Compound; Symmetry; Case; Functional; Result
trigonal K5P2Rb; P3m1, No. 156; under biaxial strain of +1.5% in the (0001) plane, other dimensions fixed; HSE06; lowest zone-center optical phonon frequency (negative if imaginary) 48.41 1/cm
trigonal GeSbSi; P-3m1, No. 164; -; HSE06; near-Fermi-level density of states (DOS, window half-width ≈ 0.2 eV) 0.026 states/eV per atom
tetragonal CdMgTe2; P-4m2, No. 115; -; r2SCAN; "lowest zone-center optical phonon frequency (negative if imaginary) 45.35 1/cm; Tr(κ_L)/3 at 300 K 6.226 W/m-K; κ_ph(300 K) perpendicular to the c axis 6.472 W/m-K; c-axis lattice thermal conductivity at 300 K 5.734 W/m-K; mean phonon thermal conductivity κ_ph at 300 K, excluding phonon-isotope scattering 6.383 W/m-K"
tetragonal Ge2MoNi2Pd; P4mm, No. 99; -; SevenNet-0 (machine-learned potential); E_f -0.33 eV/atom
cubic CoInRuSc; F-43m, No. 216; -; GAM; "elastic stiffness coefficient c44 85.28 GPa; Poisson's ratio (Voigt–Reuss–Hill average) 0.270; aggregate compressional wave velocity V_P 5.228 km s⁻¹; transverse wave speed c_T in a polycrystalline solid 2.936 km s⁻¹; Debye characteristic temperature from elastic data 383.8 K"
Y2C3N6; C2/m; +2.4% biaxial strain in the (001) plane, other dimensions held; HSE06; "computed lowest direct band-gap energy E_dir 3.820 eV; E_strained − E_unstrained 8.639 meV per atom; average of the two in-plane principal stresses (tension taken as positive) 4.291 GPa"
BaTlO6I; P312; -; AK13; "direction-averaged optical dielectric constant 3.328; zero-frequency electronic refractive index (directional average) 1.824"
monoclinic Ac2AlInTe4; Pm, No. 6; -; r2SCAN; cell volume per atom 33.2 Å³/atom